Relaxed structures from a DFT study of the etch step *TaOF + *F → TaOF2(g) (the Ta is an adatom, and takes F from the terrace) on Ta(110) with 3.3 F per nm² on its terrace

They can include metastable forms and reference structures, such as a clean host or a free molecule. Learned potentials proposed many of the starting structures, and made any amorphous part.

A slab (F5OTa65), relaxed in r2SCAN+rVV10 with the first 32 atoms held:
71
Lattice="11.4097 0 0 -3.8032 10.7572 0 0 0 22.5" pbc="T T F"
Ta 0.951 1.345 6
Ta 3.803 1.345 6
Ta 6.656 1.345 6
Ta 9.508 1.345 6
Ta 0 4.034 6
Ta 2.852 4.034 6
Ta 5.705 4.034 6
Ta 8.557 4.034 6
Ta -0.951 6.723 6
Ta 1.902 6.723 6
Ta 4.754 6.723 6
Ta 7.606 6.723 6
Ta -1.902 9.412 6
Ta 0.951 9.412 6
Ta 3.803 9.412 6
Ta 6.656 9.412 6
Ta 0 0 8.329
Ta 2.852 0 8.329
Ta 5.705 0 8.329
Ta 8.557 0 8.329
Ta -0.951 2.689 8.329
Ta 1.902 2.689 8.329
Ta 4.754 2.689 8.329
Ta 7.606 2.689 8.329
Ta -1.902 5.379 8.329
Ta 0.951 5.379 8.329
Ta 3.803 5.379 8.329
Ta 6.656 5.379 8.329
Ta -2.852 8.068 8.329
Ta 0 8.068 8.329
Ta 2.852 8.068 8.329
Ta 5.705 8.068 8.329
Ta 3.802 1.316 10.62
Ta 9.499 1.379 10.639
Ta -0.013 4.037 10.633
Ta 2.84 3.994 10.614
Ta 8.556 4.062 10.624
Ta 1.904 6.685 10.635
Ta 4.744 6.698 10.642
Ta 7.622 6.748 10.629
Ta -1.902 9.414 10.632
Ta 0.942 9.381 10.606
Ta 6.673 9.472 10.59
Ta 0.948 1.352 10.663
Ta 6.649 1.354 10.718
Ta 5.708 4.023 10.711
Ta -0.943 6.727 10.677
Ta 3.796 9.436 10.685
Ta 0.961 5.354 12.848
Ta 5.82 8.271 12.756
Ta -0.927 10.743 12.834
Ta 10.438 2.71 12.903
Ta 3.747 5.253 12.931
Ta 9.495 5.331 12.948
Ta 2.874 7.89 12.937
Ta -2.816 8.103 12.916
Ta 1.85 10.587 12.933
Ta 8.583 0.114 12.973
Ta 4.684 2.529 12.952
Ta 1.887 2.736 12.96
Ta 7.668 2.854 12.953
Ta 6.646 5.535 12.979
Ta 0.002 8.125 12.958
Ta 7.602 10.746 12.965
F 0.51 1.66 14.304
F -1.385 7.008 14.298
F 7.074 0.082 14.436
F 6.172 2.678 14.417
O 5.194 5.372 14.472
Ta 4.826 7.196 14.946
F 4.521 8.202 16.506

A slab (F5OTa65), relaxed in r2SCAN+rVV10 with the first 32 atoms held:
71
Lattice="11.4097 0 0 -3.8032 10.7572 0 0 0 22.5" pbc="T T F"
Ta 0.951 1.345 6
Ta 3.803 1.345 6
Ta 6.656 1.345 6
Ta 9.508 1.345 6
Ta 0 4.034 6
Ta 2.852 4.034 6
Ta 5.705 4.034 6
Ta 8.557 4.034 6
Ta -0.951 6.723 6
Ta 1.902 6.723 6
Ta 4.754 6.723 6
Ta 7.606 6.723 6
Ta -1.902 9.412 6
Ta 0.951 9.412 6
Ta 3.803 9.412 6
Ta 6.656 9.412 6
Ta 0 0 8.329
Ta 2.852 0 8.329
Ta 5.705 0 8.329
Ta 8.557 0 8.329
Ta -0.951 2.689 8.329
Ta 1.902 2.689 8.329
Ta 4.754 2.689 8.329
Ta 7.606 2.689 8.329
Ta -1.902 5.379 8.329
Ta 0.951 5.379 8.329
Ta 3.803 5.379 8.329
Ta 6.656 5.379 8.329
Ta -2.852 8.068 8.329
Ta 0 8.068 8.329
Ta 2.852 8.068 8.329
Ta 5.705 8.068 8.329
Ta 3.801 1.322 10.631
Ta 9.5 1.378 10.636
Ta -0.004 4.029 10.627
Ta 2.853 3.981 10.607
Ta 8.559 4.06 10.624
Ta 4.746 6.703 10.632
Ta 7.617 6.741 10.639
Ta -1.902 9.407 10.647
Ta 0.949 9.401 10.615
Ta 6.665 9.457 10.594
Ta 0.95 1.343 10.657
Ta 6.653 1.354 10.721
Ta 5.705 4.01 10.687
Ta -0.948 6.721 10.674
Ta 1.91 6.691 10.672
Ta 3.797 9.449 10.653
Ta 5.776 8.235 12.801
Ta -0.954 2.717 12.881
Ta 3.769 5.197 12.88
Ta 0.924 5.305 12.897
Ta 9.499 5.326 12.946
Ta 6.6 5.528 12.928
Ta 2.888 7.994 12.924
Ta -0.001 8.142 12.91
Ta 8.541 8.094 12.912
Ta -0.945 10.743 12.862
Ta 7.595 10.737 12.944
Ta 8.565 0.107 12.953
Ta 4.732 2.587 12.969
Ta 1.916 2.697 12.952
Ta 7.679 2.846 12.97
Ta 1.836 10.624 12.963
F 0.493 1.644 14.288
F -0.384 6.429 14.276
O 3.167 6.58 14.43
F 7.092 0.128 14.452
F 6.217 2.631 14.457
Ta 4.989 6.891 14.963
F 5.939 7.033 16.579

A slab (F5OTa65), relaxed in r2SCAN+rVV10 with the first 32 atoms held:
71
Lattice="11.4097 0 0 -3.8032 10.7572 0 0 0 22.5" pbc="T T F"
Ta 0.951 1.345 6
Ta 3.803 1.345 6
Ta 6.656 1.345 6
Ta 9.508 1.345 6
Ta 0 4.034 6
Ta 2.852 4.034 6
Ta 5.705 4.034 6
Ta 8.557 4.034 6
Ta -0.951 6.723 6
Ta 1.902 6.723 6
Ta 4.754 6.723 6
Ta 7.606 6.723 6
Ta -1.902 9.412 6
Ta 0.951 9.412 6
Ta 3.803 9.412 6
Ta 6.656 9.412 6
Ta 0 0 8.329
Ta 2.852 0 8.329
Ta 5.705 0 8.329
Ta 8.557 0 8.329
Ta -0.951 2.689 8.329
Ta 1.902 2.689 8.329
Ta 4.754 2.689 8.329
Ta 7.606 2.689 8.329
Ta -1.902 5.379 8.329
Ta 0.951 5.379 8.329
Ta 3.803 5.379 8.329
Ta 6.656 5.379 8.329
Ta -2.852 8.068 8.329
Ta 0 8.068 8.329
Ta 2.852 8.068 8.329
Ta 5.705 8.068 8.329
Ta 3.802 1.321 10.64
Ta 9.502 1.384 10.615
Ta -0.011 4.038 10.637
Ta 2.835 3.977 10.59
Ta 8.558 4.067 10.611
Ta 1.889 6.696 10.625
Ta 4.769 6.746 10.643
Ta 7.612 6.762 10.642
Ta -1.903 9.416 10.639
Ta 0.944 9.389 10.618
Ta 6.664 9.454 10.61
Ta 0.948 1.348 10.66
Ta 6.654 1.336 10.718
Ta 5.715 4.008 10.69
Ta -0.961 6.727 10.675
Ta 3.802 9.42 10.702
Ta 3.698 5.173 12.757
Ta 2.866 0.001 12.87
Ta 8.59 0.157 12.922
Ta 10.426 2.71 12.883
Ta 0.916 5.368 12.899
Ta 6.63 5.566 12.939
Ta -2.866 8.111 12.891
Ta 0.003 8.126 12.94
Ta 5.774 8.199 12.936
Ta 1.829 10.596 12.943
Ta 7.593 10.733 12.942
Ta 4.703 2.57 12.995
Ta 1.887 2.722 12.968
Ta 7.652 2.862 12.95
Ta 9.5 5.317 12.951
Ta 2.856 7.913 12.971
F 0.488 1.661 14.291
F -0.539 6.456 14.287
F 7.125 -0.001 14.405
F 6.226 2.593 14.45
O 4.305 8.079 14.462
Ta 4.686 6.261 14.946
F 4.982 5.262 16.512

A slab (F3Ta64), relaxed in r2SCAN+rVV10 with the first 32 atoms held:
67
Lattice="11.4097 0 0 -3.8032 10.7572 0 0 0 22.5" pbc="T T F"
Ta 0.951 1.345 6
Ta 3.803 1.345 6
Ta 6.656 1.345 6
Ta 9.508 1.345 6
Ta 0 4.034 6
Ta 2.852 4.034 6
Ta 5.705 4.034 6
Ta 8.557 4.034 6
Ta -0.951 6.723 6
Ta 1.902 6.723 6
Ta 4.754 6.723 6
Ta 7.606 6.723 6
Ta -1.902 9.412 6
Ta 0.951 9.412 6
Ta 3.803 9.412 6
Ta 6.656 9.412 6
Ta 0 0 8.329
Ta 2.852 0 8.329
Ta 5.705 0 8.329
Ta 8.557 0 8.329
Ta -0.951 2.689 8.329
Ta 1.902 2.689 8.329
Ta 4.754 2.689 8.329
Ta 7.606 2.689 8.329
Ta -1.902 5.379 8.329
Ta 0.951 5.379 8.329
Ta 3.803 5.379 8.329
Ta 6.656 5.379 8.329
Ta -2.852 8.068 8.329
Ta 0 8.068 8.329
Ta 2.852 8.068 8.329
Ta 5.705 8.068 8.329
Ta 9.502 1.351 10.647
Ta -0.008 4.038 10.648
Ta 2.857 4.029 10.639
Ta 5.708 4.027 10.648
Ta 8.545 4.043 10.634
Ta 1.912 6.712 10.627
Ta 7.614 6.723 10.648
Ta 0.961 9.405 10.628
Ta 3.817 9.407 10.627
Ta 6.661 9.41 10.639
Ta 0.951 1.345 10.67
Ta 3.803 1.338 10.653
Ta 6.651 1.344 10.677
Ta -0.952 6.728 10.676
Ta 4.768 6.714 10.664
Ta -1.897 9.415 10.654
Ta 2.9 8.034 12.827
Ta 1.904 2.722 12.937
Ta 4.693 2.7 12.862
Ta 7.629 2.725 12.941
Ta 10.405 2.727 12.86
Ta 3.797 5.334 12.902
Ta 9.48 5.344 12.94
Ta 1.006 5.352 12.869
Ta 6.654 5.38 12.883
Ta 0.052 8.099 12.936
Ta 5.745 8.087 12.899
Ta 8.526 8.122 12.863
Ta -0.873 10.7 12.878
Ta 1.89 10.7 12.935
Ta 4.798 10.711 12.869
Ta 7.577 10.743 12.937
F 7.133 1.008 14.256
F 0.486 1.672 14.263
F -0.477 6.387 14.255

A slab (F5OTa65), relaxed in r2SCAN+rVV10 with the first 32 atoms held:
71
Lattice="11.4097 0 0 -3.8032 10.7572 0 0 0 22.5" pbc="T T F"
Ta 0.951 1.345 6
Ta 3.803 1.345 6
Ta 6.656 1.345 6
Ta 9.508 1.345 6
Ta 0 4.034 6
Ta 2.852 4.034 6
Ta 5.705 4.034 6
Ta 8.557 4.034 6
Ta -0.951 6.723 6
Ta 1.902 6.723 6
Ta 4.754 6.723 6
Ta 7.606 6.723 6
Ta -1.902 9.412 6
Ta 0.951 9.412 6
Ta 3.803 9.412 6
Ta 6.656 9.412 6
Ta 0 0 8.329
Ta 2.852 0 8.329
Ta 5.705 0 8.329
Ta 8.557 0 8.329
Ta -0.951 2.689 8.329
Ta 1.902 2.689 8.329
Ta 4.754 2.689 8.329
Ta 7.606 2.689 8.329
Ta -1.902 5.379 8.329
Ta 0.951 5.379 8.329
Ta 3.803 5.379 8.329
Ta 6.656 5.379 8.329
Ta -2.852 8.068 8.329
Ta 0 8.068 8.329
Ta 2.852 8.068 8.329
Ta 5.705 8.068 8.329
Ta 0.955 1.339 10.632
Ta 6.635 1.365 10.635
Ta -0.024 4.012 10.612
Ta 2.84 4.021 10.642
Ta 5.691 4.037 10.637
Ta 8.536 4.045 10.636
Ta 1.905 6.739 10.639
Ta 6.663 9.416 10.623
Ta 3.806 9.456 10.613
Ta 3.795 1.341 10.673
Ta 9.498 1.356 10.669
Ta -0.944 6.728 10.661
Ta 4.748 6.737 10.684
Ta 7.606 6.726 10.683
Ta -1.894 9.402 10.652
Ta 0.945 9.411 10.67
Ta 5.697 0.01 12.833
Ta 0.897 5.295 12.844
Ta 9.506 5.37 12.828
Ta 2.885 8.204 12.838
Ta -3.778 10.725 12.808
Ta 1.844 2.673 12.905
Ta 4.789 2.742 12.947
Ta 7.564 2.724 12.896
Ta 6.631 5.307 12.927
Ta 5.733 8.182 12.921
Ta 8.512 0.025 12.958
Ta -0.947 2.716 12.965
Ta 3.737 5.402 12.957
Ta 8.549 8.075 12.952
Ta -0.975 10.753 12.952
Ta -0.016 8.093 13.178
F 3.342 1.702 14.283
F 9.009 1.712 14.304
F 6.978 7.023 14.298
O 3.565 6.835 14.444
Ta 1.761 6.597 15.049
F 0.213 7.87 15.284
F 1.464 5.646 16.648

A slab (F5OTa65), relaxed in r2SCAN+rVV10 with the first 32 atoms held:
71
Lattice="11.4097 0 0 -3.8032 10.7572 0 0 0 22.5" pbc="T T F"
Ta 0.951 1.345 6
Ta 3.803 1.345 6
Ta 6.656 1.345 6
Ta 9.508 1.345 6
Ta 0 4.034 6
Ta 2.852 4.034 6
Ta 5.705 4.034 6
Ta 8.557 4.034 6
Ta -0.951 6.723 6
Ta 1.902 6.723 6
Ta 4.754 6.723 6
Ta 7.606 6.723 6
Ta -1.902 9.412 6
Ta 0.951 9.412 6
Ta 3.803 9.412 6
Ta 6.656 9.412 6
Ta 0 0 8.329
Ta 2.852 0 8.329
Ta 5.705 0 8.329
Ta 8.557 0 8.329
Ta -0.951 2.689 8.329
Ta 1.902 2.689 8.329
Ta 4.754 2.689 8.329
Ta 7.606 2.689 8.329
Ta -1.902 5.379 8.329
Ta 0.951 5.379 8.329
Ta 3.803 5.379 8.329
Ta 6.656 5.379 8.329
Ta -2.852 8.068 8.329
Ta 0 8.068 8.329
Ta 2.852 8.068 8.329
Ta 5.705 8.068 8.329
Ta 0.939 1.295 10.578
Ta 6.654 1.382 10.635
Ta -0.008 4.02 10.626
Ta 8.542 4.048 10.638
Ta 2.872 4.052 10.642
Ta -0.955 6.709 10.637
Ta 4.761 6.761 10.624
Ta -1.899 9.392 10.636
Ta 3.792 9.441 10.626
Ta 6.643 9.415 10.63
Ta 3.808 1.342 10.701
Ta 9.498 1.361 10.681
Ta 5.698 4.061 10.656
Ta 1.908 6.724 10.712
Ta 7.596 6.724 10.67
Ta 0.943 9.387 10.656
Ta 5.673 0.106 12.762
Ta 1.831 2.552 12.794
Ta -1.888 5.393 12.828
Ta -3.776 10.718 12.832
Ta 7.601 2.743 12.902
Ta 3.853 5.468 12.883
Ta -0.093 8.04 12.948
Ta 5.659 8.132 12.909
Ta -1.001 10.659 12.909
Ta 4.724 10.731 12.946
Ta -0.964 2.768 12.979
Ta 0.956 5.222 12.984
Ta 6.628 5.357 12.958
Ta 8.524 8.108 12.96
Ta 2.884 8.232 12.975
Ta 4.814 2.791 13.164
F 9.024 1.682 14.289
F 7.131 7.05 14.295
F 1.395 8.031 14.443
O 2.356 5.461 14.493
Ta 2.734 3.685 15.044
F 4.496 2.729 15.262
F 1.955 2.998 16.616

A slab (F5OTa65), relaxed in r2SCAN+rVV10 with the first 32 atoms held:
71
Lattice="11.4097 0 0 -3.8032 10.7572 0 0 0 22.5" pbc="T T F"
Ta 0.951 1.345 6
Ta 3.803 1.345 6
Ta 6.656 1.345 6
Ta 9.508 1.345 6
Ta 0 4.034 6
Ta 2.852 4.034 6
Ta 5.705 4.034 6
Ta 8.557 4.034 6
Ta -0.951 6.723 6
Ta 1.902 6.723 6
Ta 4.754 6.723 6
Ta 7.606 6.723 6
Ta -1.902 9.412 6
Ta 0.951 9.412 6
Ta 3.803 9.412 6
Ta 6.656 9.412 6
Ta 0 0 8.329
Ta 2.852 0 8.329
Ta 5.705 0 8.329
Ta 8.557 0 8.329
Ta -0.951 2.689 8.329
Ta 1.902 2.689 8.329
Ta 4.754 2.689 8.329
Ta 7.606 2.689 8.329
Ta -1.902 5.379 8.329
Ta 0.951 5.379 8.329
Ta 3.803 5.379 8.329
Ta 6.656 5.379 8.329
Ta -2.852 8.068 8.329
Ta 0 8.068 8.329
Ta 2.852 8.068 8.329
Ta 5.705 8.068 8.329
Ta 0.937 1.313 10.589
Ta -0.01 4.023 10.628
Ta 2.878 4.038 10.625
Ta 8.544 4.042 10.631
Ta 4.771 6.752 10.614
Ta -1.906 9.413 10.626
Ta 0.948 9.396 10.631
Ta 3.778 9.435 10.636
Ta 6.633 9.428 10.637
Ta 3.816 1.338 10.686
Ta 6.648 1.366 10.664
Ta 9.488 1.363 10.678
Ta 5.713 4.046 10.658
Ta -0.95 6.719 10.676
Ta 1.904 6.723 10.695
Ta 7.603 6.731 10.672
Ta 1.861 2.579 12.807
Ta 3.91 5.424 12.831
Ta 1.888 10.725 12.84
Ta 7.625 2.754 12.897
Ta -1.872 5.34 12.891
Ta -0.063 8.1 12.919
Ta 8.483 8.148 12.929
Ta 2.84 8.156 12.934
Ta 5.641 8.157 12.897
Ta -3.795 10.747 12.855
Ta -0.975 10.688 12.878
Ta -0.953 2.762 12.98
Ta 1.001 5.247 12.959
Ta 6.653 5.38 12.961
Ta 4.692 10.754 12.956
Ta 4.833 2.762 13.15
F 9.053 1.66 14.298
F -1.568 7.039 14.269
F 7.085 7.093 14.275
O 2.391 5.578 14.439
Ta 2.808 3.793 15.018
F 4.515 2.733 15.247
F 2.082 3.205 16.657
